Simulation summary

| Compound | Symmetry | Method | Result |
|---|---|---|---|
| Pb2ZrSnO6 | Amm2 | DFT (PBEsol) | density 8.528 g/cm3; ⟨dNN⟩ 2.134 angstrom |
| WTiC2 | P3m1 | DFT (PBEsol) | density 8.880 g/cm3; ⟨dNN⟩ 2.030 angstrom; a-axis length 3.519 angstrom; unit-cell edge length c 13.38 angstrom; mean bond length between the Ti site and its 4 nearest neighbours 2.073 angstrom |
| AuSb3 | I4/mmm | DFT (PBEsol) | density 9.708 g/cm3; ⟨dNN⟩ 3.093 angstrom; a-axis length 4.374 angstrom; unit-cell edge length c 10.06 angstrom; mean bond length between the Sb site and its 12 nearest neighbours 3.252 angstrom |
| LaNi2ZnSi | I4mm | DFT (PBE) | density 6.781 g/cm3; ⟨dNN⟩ 2.491 angstrom; a-axis length 4.213 angstrom; unit-cell edge length c 9.648 angstrom; mean bond length between the Zn site and its 5 nearest neighbours 2.490 angstrom |